C15H14N4O (space group P21, No. 4) by r2SCAN+rVV10 shifted to the HSE06 gap => E_onset (direct absorption, α = 1/μm) 3.39 eV, theoretical onset energy in excess of the band gap Eg 0.05 eV, E_onset (direct absorption, α = 10/μm) 3.51 eV, direct absorption coefficient at 589 nm 0.00 per μm, ideal solar cell efficiency for a 0.5 μm thick absorber with direct absorption only 1.7 %
LiY3Tl4 (space group R-3m) by r2SCAN meta-GGA => Y 4d contribution to N(EF) in states per eV per Y atom 0.55, Tl 6s contribution to N(EF) in states per eV per Tl atom 0.048, Tl 6p contribution to N(EF) in states per eV per Tl atom 0.29
Mg8Ni2In3 (space group Cmmm) by r2SCAN meta-GGA => unscreened free-electron (Drude) plasma energy 5.06 eV, lowest of the three principal unscreened plasma energies 3.66 eV, position of the lowest plasmon resonance 11.57 eV, negative of the ratio of the real to the imaginary part of the permittivity at 633 nm 0.55, total solar absorptance of an opaque surface 26 %, fraction of daylight transmitted by a 10-nm-thick film 20 %
Ir6InB5 (space group C2/m, No. 12) by r2SCAN meta-GGA => interband imaginary permittivity ε″ at 3 eV 15, interband imaginary permittivity ε″ at 5 eV 11
ZrRh4Zn2Si (space group P4/mmm, No. 123) by r2SCAN meta-GGA => optical dielectric constant (real part, 633 nm) 12, imaginary permittivity ε″ at 633 nm 21
TiNiRhPt (space group Pmmm, No. 47) by r2SCAN meta-GGA (remark: metallic, and in good metals electrons carry most of the heat) => bulk-to-shear modulus ratio 1.88, longitudinal sound velocity 5.73 km s⁻¹, speed of sound (transverse waves) 3.19 km s⁻¹, average sound velocity 3.56 km s⁻¹, ΘD 444 K, κ_min 1.2 W/m-K
C4H14MnN8O6 (space group P-1, No. 2) by r2SCAN+rVV10 => 44 component of the elastic stiffness tensor in Voigt notation 6.5 GPa, 55 component of the elastic stiffness tensor in Voigt notation 14.5 GPa, 66 component of the elastic stiffness tensor in Voigt notation 8.0 GPa, 14 component of the elastic stiffness tensor in Voigt notation -0.2 GPa, 15 component of the elastic stiffness tensor in Voigt notation -1.2 GPa, 16 component of the elastic stiffness tensor in Voigt notation -8.5 GPa
A-site-ordered perovskite YCu3Mn4O12 (space group Im-3, No. 204) by r2SCAN+U => optical dielectric constant (real part, 633 nm) 6.8, imaginary permittivity ε″ at 633 nm 4.6